Simulation summary

ordered In0.1Ga0.1Al0.8As0.8Sb0.2 (Pm, No. 6) by CAM-B3LYP (remark: doubtful: it includes the strain energy of another functional's geometry) → enthalpy of mixing ΔH_mix from the R3m end members InAl4As4Sb and GaAl4As4Sb -0.943 meV/atom